{"compound": "W3V13", "space_group": "Amm2", "method": "HISS", "density of states within about 0.4 eV of the Fermi level [states/eV per atom]": 1.089}
{"compound": "B2 FeCo", "system": "substitutional titanium impurity at the cobalt site (Ti(Co)), 1 out of 16", "method": "optPBE-vdW", "remark": "doubtful", "density of states within about 0.4 eV of the Fermi level [states/eV per atom]": 0.942, "spin polarisation near the Fermi level [%]": -63.62, "net spin moment of the cell [μB]": 65.51, "largest spin moment on one atom [μB]": 2.623}
{"compound": "Ca4Ir", "space_group": "I41/amd", "system": "Ru substituting for Ir, 1 in 6", "method": "PBEsol", "density of states within about 0.4 eV of the Fermi level [states/eV per atom]": 0.599}
{"compound": "W3Ti2Hf3C4", "space_group": "P3m1", "system": "neutral titanium on the hafnium site (Ti(Hf)) (site 3 of 3), calculated in a cell of 48 atoms", "method": "r2SCAN", "remark": "doubtful: the cells may differ in a second way, such as a distortion that only some of them made, so their differences needn't come from the stated change", "density of states within about 0.4 eV of the Fermi level [states/eV per atom]": 0.671}
{"compound": "Sc6Sb2P", "space_group": "P-62m", "method": "PBEsol", "density of states within about 0.4 eV of the Fermi level [states/eV per atom]": 1.211, "shear modulus (Hill average) [GPa]": 56.29, "Young's modulus (Hill average) [GPa]": 139.4, "elastic constant C11 [GPa]": 162.4, "elastic constant C12 [GPa]": 54.09, "elastic constant C13 [GPa]": 55.79}
{"compound": "Al3Ga2Ba3", "space_group": "P63/mmc", "system": "substitutional copper impurity at the gallium site (Cu(Ga)), 1 out of 8", "method": "r2SCAN+SOC", "density of states within about 0.4 eV of the Fermi level [states/eV per atom]": 0.413}
{"compound": "Ir3La2MgGe4", "space_group": "C222", "method": "GAM", "density of states within about 0.4 eV of the Fermi level [states/eV per atom]": 0.666}
{"compound": "La3Ag3Zn8", "space_group": "C2/m", "system": "Hf substituting for La (site 1 of 2), 1 in 6", "method": "LDA", "density of states within about 0.4 eV of the Fermi level [states/eV per atom]": 0.597}